First-principles data

Compound, Symmetry, Method, Result
C2H6CsF2Ga, C2/c, r2SCAN+rVV10, formation energy -0.97 eV per atom
MgSnSi₂O₆, C2/c, DFT-r2SCAN, hole mass (at 7° from c) 2.7 m_e; hole mass (along b) 29 m_e; hole mass (at 7° from the normal to the bc plane) 32 m_e
Rh4PdGa5, P4/mmm, DFT-r2SCAN, elastic constant (C11) 293 GPa; elastic constant (C12) 137 GPa; elastic constant (C13) 166 GPa; elastic constant (C33) 234 GPa; elastic constant (C44) 68.9 GPa; elastic constant (C66) 67.9 GPa
Ni₄Si, I4/m, DFT-r2SCAN, permittivity at 633 nm (ε1) -10; permittivity at 633 nm (ε2) 18
CaMoO₃, P1̄, r2SCAN+U, mean Bader basin volume (Ca) 11.5 Å³; mean Bader basin volume (Mo) 10.5 Å³; mean Bader basin volume (O) 12.7 Å³
CaMg3Ag4, P4/mmm, DFT-r2SCAN, interband ε2 (3 eV) 2.3; interband ε2 (5 eV) 2.7
Sr2MnAlO6, Fm-3m, r2SCAN+U, elastic constant (C11) 312 GPa; elastic constant (C12) 114 GPa; elastic constant (C44) 120 GPa
Eu₃CmV₄O₁₆, C222, DFT-r2SCAN, volume 14.0 Å³ per atom